Simulation summary

At the DFT-r2SCAN level, the (111) surface of Heusler Pd2TiSn (Fm-3m) (ending in Pd over Sn) shows a work function of 4.02 eV.
At the DFT-r2SCAN level, the (101) surface of Rh2CoSn (I4/mmm) (ending in half a plane of Co over Rh) shows a surface energy of 1.81 J/m².
At the r2SCAN with HSE06 band edges level, a substitutional Ho impurity at the Ba site (Ho_Ba) in tribarium silicate (I4/mcm) (site 8h at 0.18 0.68 0, in the growth that favours it most) (remark: further charges may be stable) shows a formation energy with Fermi level at valence band top (charge +1) of -2.05 eV.
At the r2SCAN with HSE06 band edges level, an O-site vacancy (V_O) in K2NiF4-type dicalcium silicate (I4/mmm) (site 4c at 0 0.5 0) (remark: further charges may be stable) shows an emission width at 300 K (hole capture at charge +1) of 0.79 eV.